| Formula | Functional | Remark | Result |
|---|---|---|---|
| junction between SrTiO$_3$ and LaAl$_{0.5}$Ga$_{0.5}$O$_3$ grown on SrTiO$_3$(001) | a dielectric-dependent hybrid + SOC | - | valence band step from LaAl$_{0.5}$Ga$_{0.5}$O$_3$ to SrTiO$_3$ 0.251 eV; computed E$_g$(SrTiO$_3$) 3.447 eV; computed E$_g$(LaAl$_{0.5}$Ga$_{0.5}$O$_3$) 5.631 eV |
| Ta5Si3 on Si(001), with segregated B | r²SCAN with HSE06 band edges | this method failed its lab check | barrier height Φ$_{Bn}$ 0.49 eV; barrier height Φ$_{Bp}$ 0.63 eV |
| TiIr$_3$ contact to InGaP$_2$(110) | r²SCAN with HSE06 band edges | this method failed its lab check | barrier height Φ$_{Bn}$ 0.64 eV; barrier height Φ$_{Bp}$ 1.10 eV |
| P4/mmm FeNi(001) on P4/mmm TiAlN2(001) [rock salt (100)] | r²SCAN+rVV10 | - | separation work 3.11 J/m^2; shortest interatomic distance across the interface 2.01 Å; contact potential difference 2.81 eV |